DFT results

- cubic boron nitride (F-43m), substitutional Mg impurity at the B site adjacent to a substitutional Mg impurity at the B site, charge -1, spin 1/2, about C2v symmetry, nucleus: B with 4 N at 1.51 to 1.58 Å, 2.95 Å from the atom with the most spin, mean of 4 alike: r²SCAN on HSE06 geometries ¹¹B quadrupolar coupling constant C<sub>Q</sub> -0.49 MHz, Voronoi atomic spin population ρ -0.004 electrons
- wurtzite gallium nitride, substitutional Fe impurity at the Ga site adjacent to a substitutional B impurity at the Ga site, charge +1, spin 3, about C1 symmetry, nucleus: B with 3 N at 1.52 to 1.53 Å, part of the defect, 3.16 Å from the atom with the most spin: hybrid DFT (HSE06) (remark: a state with opposed spins is lower; not HSE06's ground state) ¹¹B quadrupolar coupling constant C<sub>Q</sub> 3.70 MHz, η<sub>EFG</sub> 0.03, Voronoi atomic spin population ρ 0.013 electrons, atomic s spin population ρ<sub>s</sub> (PAW sphere) 0.001 electrons, p-projected spin magnetization within the atom's PAW sphere 0.001 electrons